Simulation summary

Crystal  Space group  Method  Result
CuIrHf2  Fm-3m  r2SCAN  ⟨V_Bader⟩(Hf) 13.4 Å^3; ⟨V_Bader⟩(Ir) 26.0 Å^3; ⟨V_Bader⟩(Cu) 15.7 Å^3
CuRbC2  P4/mmm  r2SCAN  ⟨V_Bader⟩(Rb) 30.4 Å^3; ⟨V_Bader⟩(Cu) 29.3 Å^3; ⟨V_Bader⟩(C) 18.8 Å^3
GaPt2CeSi  P4/nmm  r2SCAN  ⟨V_Bader⟩(Ce) 19.6 Å^3; ⟨V_Bader⟩(Pt) 23.4 Å^3; ⟨V_Bader⟩(Ga) 14.2 Å^3; ⟨V_Bader⟩(Si) 11.5 Å^3
Fr4AmO5  C2  r2SCAN  ⟨V_Bader⟩(Fr) 38.8 Å^3; ⟨V_Bader⟩(Am) 16.9 Å^3; ⟨V_Bader⟩(O) 17.4 Å^3
K6CrP4  P63mc  r2SCAN+rVV10  ⟨V_Bader⟩(K) 23.1 Å^3; ⟨V_Bader⟩(Cr) 11.8 Å^3; ⟨V_Bader⟩(P) 42.1 Å^3
CuTi2Si4  Cmcm  r2SCAN  ⟨V_Bader⟩(Ti) 9.8 Å^3; ⟨V_Bader⟩(Cu) 12.0 Å^3; ⟨V_Bader⟩(Si) 16.3 Å^3
ZnRhSnS4  Imma  r2SCAN  ⟨V_Bader⟩(Zn) 14.6 Å^3; ⟨V_Bader⟩(Rh) 14.6 Å^3; ⟨V_Bader⟩(Sn) 15.0 Å^3; ⟨V_Bader⟩(S) 23.2 Å^3
Na2InCO7P  P2_1/m  r2SCAN  ⟨V_Bader⟩(Na) 8.9 Å^3; ⟨V_Bader⟩(In) 11.9 Å^3; ⟨V_Bader⟩(C) 3.5 Å^3; ⟨V_Bader⟩(P) 2.8 Å^3; ⟨V_Bader⟩(O) 16.8 Å^3
Fe5B3  I4/mcm  r2SCAN  ⟨V_Bader⟩(Fe) 9.4 Å^3; ⟨V_Bader⟩(B) 8.3 Å^3
AcCu3Cs2F12  R-3m  r2SCAN  ⟨V_Bader⟩(Cs) 34.5 Å^3; ⟨V_Bader⟩(Cu) 8.1 Å^3; ⟨V_Bader⟩(Ac) 20.3 Å^3; ⟨V_Bader⟩(F) 14.4 Å^3
FeRh4Ge2  R-3m  r2SCAN  ⟨V_Bader⟩(Fe) 9.3 Å^3; ⟨V_Bader⟩(Rh) 16.6 Å^3; ⟨V_Bader⟩(Ge) 12.6 Å^3
Zn2Rh2Mg  P4/mbm  r2SCAN  ⟨V_Bader⟩(Mg) 5.9 Å^3; ⟨V_Bader⟩(Rh) 20.8 Å^3; ⟨V_Bader⟩(Zn) 12.6 Å^3
Na2SrSnS4  R3c  r2SCAN  ⟨V_Bader⟩(Na) 9.6 Å^3; ⟨V_Bader⟩(Sr) 19.7 Å^3; ⟨V_Bader⟩(Sn) 17.5 Å^3; ⟨V_Bader⟩(S) 35.0 Å^3
SnPt12Y3  P4/mmm  r2SCAN  ⟨V_Bader⟩(Y) 12.1 Å^3; ⟨V_Bader⟩(Pt) 18.5 Å^3; ⟨V_Bader⟩(Sn) 13.6 Å^3
C12H9BrCl2N2O4  P-1  r2SCAN+rVV10  ⟨V_Bader⟩(C) 8.6 Å^3; ⟨V_Bader⟩(H) 6.2 Å^3; ⟨V_Bader⟩(O) 16.1 Å^3; ⟨V_Bader⟩(N) 11.8 Å^3; ⟨V_Bader⟩(Br) 33.1 Å^3; ⟨V_Bader⟩(Cl) 29.7 Å^3
C10H8Cl2O3  Cc  r2SCAN+rVV10  ⟨V_Bader⟩(C) 9.3 Å^3; ⟨V_Bader⟩(H) 5.5 Å^3; ⟨V_Bader⟩(O) 15.9 Å^3; ⟨V_Bader⟩(Cl) 28.7 Å^3